Simulation summary

Calculations on a sheet of Zr2TiS3Se3 [Cm] (2 layers) with rVV10 yield an IP of 5.80 eV.
Calculations on tetragonal Mg$_2$HgZnS$_4$(100) [I$\bar{4}$2m] (11.3 Å slab) with DFT (r2SCAN) yield an IP of 6.12 eV.
With DFT (PBEsol), we obtain for the (001) surface of Ba2HfS2Se2 [I4/mmm] (16.2 Å film) an IP of 4.71 eV.
With hybrid DFT (HSE06), we obtain for the (100) surface of Ba2MgS2I2 [I4/mmm] (12.4 Å film) an IP of 4.99 eV.
With DFT (LDA), we obtain for a sheet of BiSbSe3 [Pmn21] (3 layers) (remark: doubtful) an IP of 5.21 eV.
Calculations on the (100) surface of LuCoH3 [Cmcm] (3.5 Å film) with r²SCAN+rVV10 yield an IP of 2.81 eV.
With MS1, we obtain for trigonal Pb$_2$CdSeTe$_2$(11$\bar{2}$0) [P3m1] (6.6 Å slab) an IP of 4.95 eV.
With hybrid DFT (HSE06), we obtain for tetragonal ordered SrS$_{0.2}$Se$_{0.8}$(100) [I4/mmm] (6.5 Å slab) an IP of 4.16 eV.
Calculations on the (11-20) surface of RbLiSnCl6 [P312] (9.7 Å film) with PBEsol+D3(BJ) yield an IP of 6.10 eV.
With r²SCAN+D4, we obtain for a freestanding sheet of rhombohedral SbSeCl [R$\bar{3}$m] (3 layers thick) (remark: doubtful) an IP of 6.51 eV.
With hybrid DFT (HSE06), we obtain for monoclinic AgZnGaS$_3$(010) [Cm] (5.7 Å slab) an IP of 6.55 eV.
With HISS, we obtain for cubic strontium hexafluorogermanate(110) [Fm$\bar{3}$m] (8.9 Å slab) an IP of 10.29 eV.
With hybrid DFT (HSE06), we obtain for the (100) surface of GaB2P3 [Imm2] (8.4 Å film) an IP of 5.94 eV.
Calculations on monoclinic SrVO$_3$(010) [P2$_1$/m] (5.9 Å slab) with r²SCAN+D3(BJ)-ATM yield an IP of 3.35 eV.
With mBEEF, we obtain for tetragonal ordered MgSe$_{0.5}$Te$_{0.5}$(110) [P4/mmm] (14.3 Å slab) an IP of 5.55 eV.
With r²SCAN+rVV10, we obtain for tetragonal lead iron tantalate(100) [I4/m] (11.2 Å slab) (remark: not the ground state) an IP of 5.52 eV.
With DFT (LDA), we obtain for monoclinic Na$_2$HOBr(010) [P2$_1$/m] (3.7 Å slab) an IP of 6.00 eV.
With DFT (r2SCAN), we obtain for orthorhombic BaSnS$_3$(001) [Pnma] (7.3 Å slab) an IP of 4.78 eV.
With vdW-DF, we obtain for a neutral Cl vacancy (next to 1 Mg and 2 Mn) in a sheet of Mg2MnCl6 (27-atom cell) (remark: doubtful) an IP of 4.79 eV.
Calculations on the (100) surface of RbLiCl2 [Cmcm] (10.2 Å film) with DFT (r2SCAN) yield an IP of 6.57 eV.
Calculations on tetragonal La$_2$NBi(100) [P4/nmm] (9.5 Å slab) with BEEF-vdW yield an IP of 3.25 eV.
With DFT (r2SCAN), we obtain for Lu substituting for Ca in a sheet of CaFAt (1 in 8) (remark: doubtful) an IP of 2.59 eV.
With r²SCAN+D3(BJ), we obtain for the (100) surface of Ga5N2P3 [Imm2] (3.6 Å film) an IP of 5.99 eV.
Calculations on cubic rubidium hexaiodopalladate(111) (12.8 Å slab) with HSEsol yield an IP of 6.10 eV.
Calculations on tetragonal indium phosphate(100) [I$\bar{4}$] (5.2 Å slab) with DFT (r2SCAN) yield an IP of 8.47 eV.
Calculations on monoclinic RhAsP(100) [P2$_1$/c] (10.9 Å slab) with DFT (r2SCAN) yield an IP of 5.29 eV.
Calculations on hexagonal SrCuAs(11$\bar{2}$0) [P$\bar{6}$m2] (10.4 Å slab) with DFT (r2SCAN) yield an IP of 3.35 eV.
With DFT (LDA), we obtain for orthorhombic SrIrO$_3$(001) (11.0 Å slab) an IP of 5.24 eV.
Calculations on a sheet of Hf2Zr3S7Se3 [Cm] (2 layers) with r²SCAN+rVV10 yield an IP of 6.27 eV.
Calculations on monoclinic CsHSe(100) [P2$_1$/m] (9.5 Å slab) with DFT (LDA) yield an IP of 4.18 eV.
With DFT (PBEsol), we obtain for the (110) surface of AlN [P42/mnm] (9.4 Å film) an IP of 5.64 eV. Experimentally, AlN (P63mc) has an ionisation energy of 9.5 eV (air-exposed epitaxial film, unchanged after sputter and anneal, synchrotron ARUPS).
Calculations on orthorhombic LaCuO$_3$(010) [Pbcm] (12.6 Å slab) with r²SCAN+D3(BJ) yield an IP of 4.85 eV.